Calculated properties

[HSE] Cs2SbOF5 (Cm): calculated band gap = 5.06 eV
[r²SCAN] Mg26O25 (P4/mmm): calculated band gap = 0.00 eV
[r2SCAN+rVV10] LiSrCdAsS (P-3m1): bulk modulus = 51 GPa
[r²SCAN] MgP2O6 (C2/c), (100) surface: surface energy = 0.94 J/m2
[r²SCAN] Mn₃FeCo₄Sb₂ (R3̄m, no. 166): net moment = 1.50 μB/atom
[a learned potential, on slabs that it relaxed and DFT didn't] InSe (I4/mcm, no. 140): mean surface energy of the equilibrium shape, from slabs that a learned potential relaxed and DFT didn't = 0.38 J/m², share of the equilibrium shape on its main form of face, from slabs that a learned potential relaxed and DFT didn't = 40 %, flatness of the equilibrium shape, from slabs that a learned potential relaxed and DFT didn't = 1, elongation of the equilibrium shape, from slabs that a learned potential relaxed and DFT didn't = 1.99, sphericity of the equilibrium shape, from slabs that a learned potential relaxed and DFT didn't = 0.90
[HSEsol] ordered Bi₂Se₂.₅S₀.₅ (C2/m, no. 12): net moment = 0.00 μB/atom
[r2SCAN+rVV10] Mg2Al2Te2S3 (P-3m1): calculated band gap = 2.60 eV
[r²SCAN] HfRu₈Si₇ (R3̄m, no. 166): volume = 12.9 Å³/atom
[r²SCAN] Pt₃Ge (Cmcm, no. 63): energy of formation = -0.32 eV/atom
[HSE] MgNiO2 (P4/mmm): calculated least direct gap = 5.04 eV, density = 5.22 g/cm³, energy above competing phases = -4 meV/atom
[r²SCAN] Pb₃HfO₈ (P2/c, no. 13): shear modulus = 56 GPa, Young's modulus = 149 GPa
[LDA] Ir₂Pt₂Cu (P3̄m1, no. 164): density = 20.23 g/cm³, energy above competing phases = 92 meV/atom, states at Fermi level = 0.86 per eV per atom
[r²SCAN] ZnAlReO₃N (P4̄m2, no. 115): energy of formation = -1.90 eV/atom
[r²SCAN] WIr₂ (Pbcm, no. 57): density = 21.42 g/cm³, energy above competing phases = 84 meV/atom, cohesive energy = 7.69 eV/atom, states at Fermi level = 0.56 per eV per atom
[r2SCANh] Cu₁₆BeGa₆ZrB₈S₃₂ (P4̄, no. 81): calculated band gap = 1.60 eV
[r2SCAN+rVV10] Sr8Zn4Ta3SbO20F4 (P1), (110) surface: surface energy = 1.24 J/m2
[r2SCAN+rVV10] BeZr₄Ta₂Br₁₂ (010) surface (P1̄, no. 2): surface energy = 0.20 J/m2
[r²SCAN] RbAc₅P₄Te₂ (P3̄m1, no. 164): shear modulus = 30 GPa, Young's modulus = 74 GPa
[r²SCAN] Cs₂SnTe₃ (110) surface (P1̄, no. 2): surface energy = 0.10 J/m2
[HSE] CuVS₃ (Pnma, no. 62): calculated least direct gap = 0.83 eV
[r²SCAN] TaRu4Al3 (P4/mmm): density = 9.96 g/cm³, energy above competing phases = -3 meV/atom, cohesive energy = 6.27 eV/atom, states at Fermi level = 0.49 per eV per atom
[the study of a defect (r2SCAN+rVV10, against HSE06's band edges)] ordered AgGaTe₁.₅Se₀.₅ (C2, no. 5), substitutional zinc on the gallium site: defect's formation energy in mid-gap, under the growth that favours it = 0.42 eV
[r2SCAN+rVV10] Mg₂InAsTe₂ (P6₃mc, no. 186): volume = 31.5 Å³/atom
[r2SCAN+rVV10] BiMnSbS₄ (P2₁, no. 4): volume = 23.5 Å³/atom
[r²SCAN] ScCu₄As₂ (P4₂/mnm, no. 136): density = 7.37 g/cm³, energy above competing phases = 53 meV/atom, cohesive energy = 4.02 eV/atom, states at Fermi level = 0.27 per eV per atom
[r2SCAN+rVV10] La7C36O6 (P-31m): bulk modulus = 135 GPa
[r2SCAN+rVV10] SrPbTe₂ (001) surface (I4₁/amd, no. 141): surface energy = 0.37 J/m2
[r²SCAN] Hf₂Ta₃C₅ (C2/m, no. 12), dilute Cu solute: heat of solution of Cu = 2.92 eV, heat of solution of Cu at saturation = 2.92 eV, change of volume by one atom of Cu = 8.8 Å³, excess of the heat at saturation over that from the element = 0.00 eV
[HSE] CuHfF7 (P21): calculated least direct gap = 3.59 eV, calculated band gap with spin-orbit coupling = 3.58 eV
[GGA-PBEsol] LiCuAl₂ (F4̄3m, no. 216): volume = 14.0 Å³/atom
[derived from HSE06, and from the study of doping limits (r2SCAN, against HSE06's band edges)] Zn₂PdO₄ (P4₁22, no. 91): span between the two doping limits = 1.24 eV